Computed values

r2SCAN on r2SCAN+rVV10 geometries run on amorphous Al2O3 with 7.2 OH groups/nm², surface O atom (bonded to H and 2 Al; donating an H bond to Cl; 2.4 Å below the adsorbate-free surface's top heavy atom) beside reacted SiMeCl3 (split into CH3Cl2Si (on O) and Cl (with no bond to the surface)), coverage 0.90 per nm² (remark: one small patch, and a learned potential made the glass; the surface is metastable, as it has a lower form; other products may be lower) finished: Bader effective charge of oxygen in the ground state = -1.58 e, q_Bader(O) with the core hole (hole charge included) = -0.92 e
rev-vdW-DF2 run on bare Cu(111), ordered monolayer of the thiol C12H23F3S (R-SH → RS* + ½ H2, R = 12,12,12-trifluorododecyl), 3.04 molecules per nm², 1 per cell (remark: not checked against measurements) finished: work function Φ of the uncoated substrate = 5.06 eV
ωB97M-V/C-PCM//B3LYP-D4 run on neutral aqueous hydrolysis of Si(SiH3)2(OH)–GeH3 (a cluster mimicking SiGe) at the Si–Ge bond, 3 further explicit waters, in pure water, direct path with no adduct (remark: this method missed its lab check) finished: Gibbs free energy of the reactant complex relative to the separated reactants at 25 °C = 15.5 kJ mol⁻¹, ΔG(INT) relative to isolated reactants (bond cleaved, new group on central atom, T = 25 °C) = 81.2 kJ mol⁻¹, G_rel of the product complex (25 °C, reference: infinitely separated reactants) = -57.4 kJ mol⁻¹
PBE0-D3(BJ)//ωB97X-D3(BJ) run on gaseous Cr(acac)3⁻, quintet, anion of: tris(acetylacetonato)chromium (remark: the triplet is spin-contaminated, so the true gap may differ much; a ground state's spin is unsure) finished: quintet-to-triplet electronic energy change = -0.14 eV
HSE06 run on Si dangling bond back-bonded to three O atoms near the interface of SiO2 on the polar (0001) and (000-1) faces of 4H-SiC, 4.6 Å into the amorphous SiO2 from interface 1, the Si face, (0001), of 4H-SiC against SiO2, total charge 0, reaction: Si-H + H2O → Si-OH + H2 (remark: one path at one site in one model; not checked against measurements) finished: Ea (forward) = 1.86 eV, Ea,rev = 2.55 eV, ΔE_rxn = -0.69 eV
transition-state theory on r2SCAN+rVV10 run on clean W(110) surface, tetraisopropoxohafnium adsorbed on a full inhibitor layer of bis(dimethylamino)dimethylsilane (bound by SiMe2(NMe2)2 → SiC4H12N* + C2H6N*; 1.3 per nm²), less one molecule per cell,, 1.48 nm² cell (remark: not checked against measurements; with estimated vibrations) finished: Ea(molecular desorption, 250 °C) in the Arrhenius rate law = 3.00 eV, base-10 logarithm of the Arrhenius A factor for non-dissociative desorption in s⁻¹ at 250 °C = 22.6, log10 k_des (k_des in s⁻¹) for desorption of the intact molecule at 150 °C = -13.2, log10 k_des (k_des in s⁻¹) for desorption of the intact molecule at 250 °C = -6.3, log10 k_des (k_des in s⁻¹) for desorption of the intact molecule at 350 °C = -1.7
scalar-relativistic PBE0 run on sodium–nickel neutral-atom pair in isolation, lowest electronic state found, relative to the separate atoms (remark: not checked against measurements) finished: interatomic potential at 0.45 Å = 821.8 eV, interatomic potential at 0.5 Å = 598.7 eV, interatomic potential at 0.6 Å = 339.7 eV, interatomic potential at 0.7 Å = 205.8 eV, interatomic potential at 0.8 Å = 127.4 eV, interatomic potential at 0.9 Å = 77.96 eV
r2SCAN ΔSCF run on zinc-blende SiGe, O–H defect pair (O_i–H_i), an ordered alloy, charge +1, atom: O with 1 H at 0.98 Å, 1 Si at 1.73 Å and 1 Ge at 1.94 Å, part of the defect (remark: such values missed their lab check; one k-point can split like atoms by about 0.3 eV) finished: O 1s binding energy minus that of interstitial oxygen in charge state 0 = 3.01 eV, initial-state contribution to the O 1s core-level shift relative to interstitial O in charge state 0 = 2.67 eV, O 1s XPS shift due to final-state effects (referenced to interstitial oxygen in the 0 charge state) = 0.34 eV